Computed values

Calculations on monoclinic Li<sub>3</sub>Al<sub>2</sub>(PO<sub>4</sub>)<sub>3</sub> (space group C2, no. 5) with hybrid DFT (HSE06) yield a theoretical band gap of 7.2 eV.
With DFT (PBE), we obtain for tetragonal ScTi<sub>2</sub>Al (space group I4/mmm, no. 139) a magnetic moment of 0.2 μB per atom.